Computed values

1. HgCd$_3$ [P6$_3$/mmc]: r2SCAN+rVV10 E$_{form}$ 0.0 eV per atom; vs observed: HgCd3 (phase not stated): formation enthalpy = -6.52 kJ/mol
2. CsCu$_4$S$_3$ [P4/mmm]: r2SCAN E$_{form}$ -0.5 eV per atom